First-principles data

r²SCAN run on V7Li2O9 [#12] finished: computed band gap = 0.00 eV
r²SCAN run on La2Pt4InPb [P-3m1] finished: shear modulus = 31 GPa, Young's modulus = 84 GPa